Simulation summary

| Compound | Space group | Method | Linear thermal expansion coefficient α_c at room temperature calculated with a machine learning interatomic potential [ppm/K] |
|---|---|---|---|
| calcite-type AlBO3 | R-3c | a learned potential, quasi-harmonic to first order, on a structure that the potential relaxed and DFT didn't | 8.9 |